Calculated properties

According to r²SCAN, a Bi substitutional on Ga (Bi_Ga) in β-Ga2O3 (C2/m) (octahedral Ga site, neutral charge state) has a minimum principal value of the onsite force-constant tensor Φii of the bismuth atom of 14.2 eV/Å², a middle eigenvalue of the on-site force-constant matrix of Bi of 18.9 eV/Å² and an on-site IFC of Bi (stiffest axis) of 21.6 eV/Å².